Computed values

Calculations on a (11-20)-oriented surface of trigonal Ga2AlPSb2 (space group P3m1, No. 156) (8.4 Å slab) with DFT-PBEsol yield an EA of 4.1 eV.

With PBE+D3(BJ), we obtain for an isolated sheet of tetragonal LuOBiS2 (space group P4/nmm, No. 129) (layer count 1) an EA of 4.0 eV.

Calculations on the (10-10) surface of AgHF2 (space group R-3m) (6.7 Å film) with PBE+D4 yield an EA of 5.5 eV.

With DFT-PBE, we obtain for a film with its surfaces parallel to the (001) planes of cesium chloride (≈11 Å thick, Cs → Ag substitution at the outermost Cs sites) an EA of 5.6 eV.

Calculations on the (11-20) surface of CdHgSTe (space group R3m) (8.9 Å film) with DFT-PBEsol yield an EA of 4.5 eV.

With r2SCAN+D3(BJ), we obtain for a sheet of In6Te3SeS2 (remark: doubtful) an EA of 4.1 eV.

With DFT-PBE, we obtain for a (100)-oriented surface of tetragonal SnCO4 (space group I-4, No. 82) (9.7 Å slab) an EA of 6.3 eV.

Measurements on Si3N4 (amorphous) find an electron affinity of 2.1 eV. With PBE+D3, we obtain for a (0001)-oriented surface of β-silicon nitride (space group P63/m, No. 176) (7.2 Å slab) an EA of 3.8 eV.

Calculations on a (001)-oriented surface of monoclinic Ge2Si3 (space group C2/m, No. 12) (H-capped slab of thickness 16.1 Å) with DFT-PBE yield an EA of 3.8 eV.

Calculations on the (100) surface of In5As3Sb2 (space group I-4m2) (4.4 Å film) with DFT-PBEsol yield an EA of 3.8 eV.

Calculations on the (100) surface of tetragonal ZrOS (space group P4/nmm) (14.4 Å film) with PBEsol0 yield an EA of 4.2 eV.

Calculations on a sheet of InAlSe2 with DFT-HSE06 yield an EA of 3.5 eV.